We ran r2SCAN+rVV10 on ZnMg2S3 (space group Cc) and found that its density is 2.71 g/cm³, its energy above competing phases is 50 meV/atom and its cohesive energy is 3.83 eV/atom.
When PdNdI (space group P-3m1) is calculated with r2SCAN+rVV10, the density is 6.71 g/cm³ and the energy above competing phases is 25 meV/atom.
We ran DFT (r2SCAN) on Zn5SeS4 (space group I-4m2) and found that its density is 4.39 g/cm³, its energy above competing phases is 6 meV/atom and its cohesive energy is 3.11 eV/atom.
We ran r2SCAN+rVV10 on Ni3Co4 (space group R3) and found that its density is 9.30 g/cm³, its energy above competing phases is 27 meV/atom, its cohesive energy is 4.95 eV/atom and its states at Fermi level is 0.74 per eV per atom.
When Al2CaP2 (space group P6_3/mmc) is calculated with DFT (r2SCAN), the density is 2.43 g/cm³, the energy above competing phases is 25 meV/atom and the cohesive energy is 4.10 eV/atom.
When CaV2O10P2 (space group Fdd2) is calculated with r2SCAN+U, the density is 3.63 g/cm³ and the energy above competing phases is -18 meV/atom.
When TaTiSe (space group P4/nmm) is calculated with vdW-DF-cx, the density is 9.51 g/cm³, the energy above competing phases is 42 meV/atom and the states at Fermi level is 0.58 per eV per atom.
When Th2NdAs3 (space group Immm) is calculated with r2SCAN+rVV10, the density is 8.54 g/cm³, the energy above competing phases is 0 meV/atom and the states at Fermi level is 0.46 per eV per atom.